## tetragonal TaVRu2 (space group P4/mmm, no. 123), (110) face, 10.3 Å film
DFT-PBEsol results
specific surface energy: 2.90 J/m²